Simulation summary

trigonal Nb2CoCuSn2 (P3m1) by DFT (PBE) → density of states within about 0.2 eV of the Fermi level 0.814 states/eV per atom
orthorhombic TiVSi2 (Immm), (100) slab, 3.4 Å film by DFT (PBE) → density of states within about 0.2 eV of the Fermi level 0.971 states/eV per atom